Compound; Symmetry; Theory; Volume per atom [Å3/atom]
PrMg2Ni8Pd; R-3m; r²SCAN; 14
triclinic Sr32ScV7N32; P1, No. 1; r²SCAN; 19